DFT results

Sn3GeSe4 [P2/c] by HSE06 → calculated bandgap energy 0.00 eV
C14H14N4S4 [C2/c, #15] by HSE06 → calculated bandgap energy 4.25 eV